Task: estimate the DD-RSH-CAM result for F_Se in 2H-MoSe2 [#194] (remark: this method missed its lab check).
Answer: highest stable charge state 1 e and lowest stable charge state q 0.00 e

Task: estimate the RPBE//rev-vdW-DF2 result for the elementary step H2O* + Cl* → HCl* + OH* on Ru(0001) (remark: only an estimate, as no saddle converged).
Answer: E_a relative to separately adsorbed reactants 1.52 eV

Q: What does B2GP-PLYP-D3(BJ)//ωB97X-D3(BJ) give for the appearance of F⁺ from gaseous TaH2F3 under electron impact (co-products: TaH2F2 + 2 e⁻) (remark: not checked against measurements)?
A: The 0 K thermochemical limit for the reaction is 23.17 eV.

Task: estimate the HSE06 (partly with r2SCAN force constants) + T-matrix and Boltzmann transport result for Bi_Ge in Ge-I (charge +1, defect conc. 1E20 cm-3, w/o free-carrier scattering) (remark: the same calculation in r2SCAN missed its lab check on dopants that give free carriers).
Answer: lattice thermal conductivity κ_L at 200 K 54.9 W/m·K, lattice thermal conductivity κ_L at 400 K 31.2 W/m·K and lattice thermal conductivity κ_L at 600 K 22.0 W/m·K

Q: What does r2SCAN with HSE06 band edges give for Sn on Al's site in Al7BN8 [Cm] (an ordered alloy, on the 4b site with 4 N neighbours at a mean 1.90 Å, in the growth that favours it most, with chemical potentials relative to the elements of 0 eV for Sn and -2.23 eV for Al) (remark: the host itself is unstable; the chemical potentials are unsure; not checked against measurements)?
A: The formation energy at the VBM for charge state +1 is -0.66 eV, the formation energy at the VBM for charge state 0 is 3.21 eV, the formation energy at the VBM for charge state -1 is 7.24 eV and the midgap formation energy is 1.89 eV.

Q: What does PBEsol give for the band of the O-H stretch of weakly hydrogen-bonded OH bonded to three Mg (3 modes per cell) at the reacting site after the step O-H* + HfCl4 → O-HfCl3* + HCl on hydroxylated MgO(111), with 13.1 bridging OH per nm² (0.9 nm² cell) (remark: such values missed their lab check in r2SCAN+rVV10; the product may have lower forms)?
A: The intensity-weighted mean harmonic frequency is 3550 cm^-1.

Q: What does PBEsol on HSE06 geometries give for Ti_Hf in ZrHfO4 [#7] (polar orthorhombic phase, Hf and Zr in alternate (001) planes, charge +2, spin 1, about C1 symmetry, nucleus: O with 1 Ti at 2.08 Å, 1 Hf at 2.14 Å, 1 O at 2.24 Å and 1 Zr at 2.34 Å, 2.59 Å from the atom with the most spin) (remark: a lower, rearranged state exists)?
A: The isotropic hyperfine interaction with the oxygen-17 nucleus is -21.7 MHz, the axial component of the ¹⁷O hyperfine tensor, (A∥ − A_iso)/2 is -31.3 MHz, the electric quadrupole interaction constant eQV_zz/h of O-17 is -5.15 MHz and the local spin population from Voronoi analysis is 0.488 electrons.

Task: estimate the r2SCAN+rVV10 result for the P21/c monoclinic phase of ZrO2 with Ce dopants occupying 6.25% of cation sites (epitaxially strained to the (001) plane of the polar phase at +3% biaxial strain, in its own lowest-energy orientation, single Zr30Ce2O64 SQS).
Answer: monoclinic β angle 99.3 deg, average volume per cation 36.18 Å^3 and mean of the two in-plane normal stresses (positive in tension) 3.8 GPa

Q: What does r2SCAN give for a free-standing 0.96 nm diameter [100] nanowire of IrAl [Pm-3m] (16 atoms per repeat, as Al8Ir8) (remark: this method missed its lab check on elements' work functions)?
A: The Φ is 4.58 eV.

Q: What does r2SCAN+rVV10 give for VO(OiPr)3 adsorbed on hydroxylated α-Al2O3(0001), with 15.3 bridging OH per nm² (0.73 intact molecules per nm²)?
A: The min. d(V–O), adsorbate V to surface O is 2.77 Å, the shortest hydrogen bond donated by surface O-H groups, H···O distance is 1.91 Å, the largest-magnitude change in V-O bond length on adsorption (signed) is 0.032 Å and the largest-magnitude change in C-O bond length on adsorption (signed) is 0.014 Å.

Q: What does binary-encounter-Bethe (BEB) theory on Hartree-Fock orbitals with an ωB97M-V threshold give for gaseous CoBr (name: cobalt monobromide) (remark: not checked against measurements; its ionization threshold is unsure; Hartree-Fock's electronic state may differ from DFT's)?
A: The σ_ion (total, electron impact, 10 eV) is 0.197 Å², the σ_ion (total, electron impact, 12 eV) is 0.810 Å², the σ_ion (total, electron impact, 15 eV) is 2.20 Å², the σ_ion (total, electron impact, 20 eV) is 4.01 Å², the σ_ion (total, electron impact, 30 eV) is 6.07 Å² and the σ_ion (total, electron impact, 50 eV) is 7.41 Å².

Task: estimate the binary-encounter-Bethe (BEB) theory on Hartree-Fock orbitals with an ωB97M-V threshold result for gaseous RhO (name: rhodium monoxide) (remark: not checked against measurements; Hartree-Fock's electronic state may differ from DFT's).
Answer: σ_ion (total, electron impact, 10 eV) 0.0884 Å², σ_ion (total, electron impact, 12 eV) 0.570 Å², σ_ion (total, electron impact, 15 eV) 1.60 Å², σ_ion (total, electron impact, 20 eV) 3.14 Å², σ_ion (total, electron impact, 30 eV) 5.17 Å² and σ_ion (total, electron impact, 50 eV) 6.85 Å²

Q: What does B2GP-PLYP-D3(BJ)//ωB97X-D3(BJ) give for the gas-phase ion-pair formation e⁻ + GeH3(tBu) → GeH3⁻ + tBu⁺ + e⁻ (remark: not checked against measurements)?
A: The 0 K thermochemical limit for the reaction is 8.17 eV.

Q: What does HSE06-D3(BJ)//r2SCAN+rVV10 give for the reaction O-H* + Ta(NMe2)5 → O-Ta(NMe2)4* + HNMe2 (first ligand exchange) on amorphous HfO2 with 6.7 OH per nm² (1.19 nm² cell) (remark: not checked against measurements; one patch of a glass that a learned potential made)?
A: The reaction energy after desorption of the gaseous product, relative to the separated reactants is -1.80 eV, the energy of the separated products relative to the separated reactants, at the best site found is -2.24 eV, the reaction energy excluding product desorption (separated reactants to adsorbed products) is -1.95 eV and the energy needed to release the adsorbed product into the gas phase is 0.15 eV.

Task: estimate the ωB97M(2)//PBE0-D3(BJ) result for the gas-phase reaction SeH(NEtMe) → SeH(NHMe) + C2H4 (remark: not checked against measurements).
Answer: single-step enthalpy barrier at 298 K 277.3 kJ/mol

Q: What does ωB97X-D3(BJ) give for gaseous GaMe3(PMe3)⁺ (doublet, cation of: trimethyl(trimethylphosphine)gallium)?
A: The zero-point vibrational energy is 6.015 eV.